Computed values

At the DFT-r2SCAN level, trigonal GaScYN3 [P3m1] shows an electron effective mass of 0.42 m_e.
According to DFT (LDA), hexagonal MoNbS4 [P-6m2] (remark: doubtful: it includes the strain energy of another functional's geometry) has a formation energy of -1.15 eV/atom.
According to DFT-PBEsol, orthorhombic Ti2LaKO6 [Amm2] (+2% strain along the [100] axis, no transverse cell relaxation) has a calculated band gap of 1.86 eV.
According to DFT-PBE, trigonal ReSnSe4 [P3m1] (under 4 GPa) has a magnetic moment of 0.15 μB/atom.